Calculated properties

transition-state theory on rev-vdW-DF2//r²SCAN+rVV10 gives MoCl5 adsorbed on a full inhibitor layer of CF3COOH (bound by CF3COOH → C2OF3* + O* + ½ H2; 3.4 per nm²), less one molecule per cell, on clean (110) facet of W (in-plane cell area 1.48 nm²) (remark: not checked against measurements; with estimated vibrations) a Arrhenius activation energy of molecular desorption (400 °C) of 1.97 eV, a log10 of the rate constant of molecular desorption in s⁻¹ (250 °C) of -0.4, a log10 of the rate constant of molecular desorption in s⁻¹ (400 °C) of 3.9 and a log10 of the rate constant of molecular desorption in s⁻¹ (550 °C) of 6.6.

transition-state theory on HSE06-D3(BJ)//r²SCAN+rVV10 predicts that bis(ethylcyclopentadienyl)ruthenium adsorbed on a full inhibitor layer of 1,2,4-triazole (bound by triazole + NH2* → C2H2N3* + NH3; 3.4 per nm²), less one molecule per cell, on a-Si3N4 with 4.3 NH2/nm² and 4.3 NH/nm² (in-plane cell area 1.16 nm²) (remark: not checked against measurements; one patch of a glass that a learned potential made; the slab has a lower form; with estimated vibrations) has a Arrhenius activation energy of molecular desorption (250 °C) of 1.02 eV, a log10 of the rate constant of molecular desorption in s⁻¹ (150 °C) of 6.1, a log10 of the rate constant of molecular desorption in s⁻¹ (250 °C) of 8.5 and a log10 of the rate constant of molecular desorption in s⁻¹ (350 °C) of 10.0.

transition-state theory on rev-vdW-DF2//r²SCAN+rVV10 predicts that TaCl5 adsorbed on a full inhibitor layer of aniline (bound by aniline → C6H6N* + ½ H2; 1.9 per nm²) on clean (0001) facet of Ru (in-plane cell area 1.57 nm²) (remark: not checked against measurements; the inhibitors move aside, over an unknown barrier; with estimated vibrations) has a Arrhenius activation energy of molecular desorption (400 °C) of 2.13 eV, a log10 of the rate constant of molecular desorption in s⁻¹ (250 °C) of -2.5, a log10 of the rate constant of molecular desorption in s⁻¹ (400 °C) of 2.1 and a log10 of the rate constant of molecular desorption in s⁻¹ (550 °C) of 5.0.

transition-state theory on optB88-vdW//r²SCAN+rVV10 predicts that trichloro(propyl)silane adsorbed on clean (110) facet of Mo (in-plane cell area 1.12 nm²) (remark: not checked against measurements) has a Arrhenius activation energy of molecular desorption (250 °C) of 0.90 eV, a log10 of the rate constant of molecular desorption in s⁻¹ (150 °C) of 6.9, a log10 of the rate constant of molecular desorption in s⁻¹ (250 °C) of 8.9, a log10 of the rate constant of molecular desorption in s⁻¹ (350 °C) of 10.3 and a log10 of the rate constant of molecular desorption in s⁻¹ (450 °C) of 11.3.

transition-state theory on optB88-vdW//r²SCAN+rVV10 predicts that trichloro(cyclopentadienyl)hafnium adsorbed on methyl-terminated amorphous SiO2 with residual OH (2.8 Si-CH3 and 1.4 OH per nm²), a model of SiOCH (in-plane cell area 1.45 nm²) (remark: not checked against measurements; one patch of a glass that a learned potential made; the slab may have a lower form) has a Arrhenius activation energy of molecular desorption (250 °C) of 0.76 eV, a log10 of the rate constant of molecular desorption in s⁻¹ (150 °C) of 9.5, a log10 of the rate constant of molecular desorption in s⁻¹ (250 °C) of 11.3 and a log10 of the rate constant of molecular desorption in s⁻¹ (350 °C) of 12.5.

transition-state theory on r²SCAN+rVV10 gives tricarbonyl(cycloheptatriene)molybdenum adsorbed on a full inhibitor layer of acetylacetone (enol) (bound by Hacac + OH* → C5H7O2* + H2O; 3.6 per nm²), less one molecule per cell, on amorphous Al2O3 with 7.2 OH per nm² (1.11 nm² cell) (remark: not checked against measurements; one patch of a glass that a learned potential made; the slab has a lower form; with estimated vibrations) a Arrhenius activation energy of molecular desorption (250 °C) of 0.62 eV, a log10 of the prefactor of molecular desorption in s⁻¹ (250 °C) of 17.9, a log10 of the rate constant of molecular desorption in s⁻¹ (150 °C) of 10.6, a log10 of the rate constant of molecular desorption in s⁻¹ (250 °C) of 12.0 and a log10 of the rate constant of molecular desorption in s⁻¹ (350 °C) of 12.9.

transition-state theory on r²SCAN+rVV10 gives tetrakis(dimethylamido)hafnium adsorbed on a full inhibitor layer of iodoethane (bound by EtI → C2H5* + I*; 2.7 per nm²) on bare Cu(111) (1.48 nm² cell) (remark: not checked against measurements; with estimated vibrations) a Arrhenius activation energy of molecular desorption (250 °C) of 0.63 eV, a log10 of the prefactor of molecular desorption in s⁻¹ (250 °C) of 19.1, a log10 of the rate constant of molecular desorption in s⁻¹ (150 °C) of 11.5 and a log10 of the rate constant of molecular desorption in s⁻¹ (250 °C) of 13.0.

transition-state theory on rev-vdW-DF2//r²SCAN+rVV10 gives HfCl4 adsorbed on a full inhibitor layer of aniline (bound by aniline → C6H6N* + ½ H2; 4.5 per nm²), less one molecule per cell, on clean TiN(100) surface (in-plane cell area 1.78 nm²) (remark: not checked against measurements; with estimated vibrations) a Arrhenius activation energy of molecular desorption (250 °C) of 0.42 eV, a log10 of the rate constant of molecular desorption in s⁻¹ (150 °C) of 11.9 and a log10 of the rate constant of molecular desorption in s⁻¹ (250 °C) of 12.9.

transition-state theory on rev-vdW-DF2//r²SCAN+rVV10 predicts that methoxo(methyl)bis(methylcyclopentadienyl)hafnium adsorbed on a full inhibitor layer of trimethoxy(propyl)silane (bound by Si(nPr)(OMe)3 + H* → SiC5H13O2* + CH4O; 2.5 per nm²) on a-HfO2 slab with 6.7 surface OH per nm² (in-plane cell area 1.19 nm²) (remark: not checked against measurements; one patch of a glass that a learned potential made; with estimated vibrations) has a Arrhenius activation energy of molecular desorption (250 °C) of 0.61 eV, a log10 of the rate constant of molecular desorption in s⁻¹ (150 °C) of 11.5 and a log10 of the rate constant of molecular desorption in s⁻¹ (250 °C) of 12.9.

transition-state theory on r²SCAN+rVV10 gives bis(ethylcyclopentadienyl)ruthenium adsorbed on a full inhibitor layer of acetylacetone (enol) (bound by Hacac + OH* → C5H7O2* + H2O; 2.0 per nm²) on a-TiO2 slab with 4.1 surface OH per nm² (in-plane cell area 1.46 nm²) (remark: not checked against measurements; one patch of a glass that a learned potential made; with estimated vibrations) a Arrhenius activation energy of molecular desorption (250 °C) of 1.01 eV, a log10 of the prefactor of molecular desorption in s⁻¹ (250 °C) of 18.2, a log10 of the rate constant of molecular desorption in s⁻¹ (150 °C) of 6.2, a log10 of the rate constant of molecular desorption in s⁻¹ (250 °C) of 8.5 and a log10 of the rate constant of molecular desorption in s⁻¹ (350 °C) of 10.1.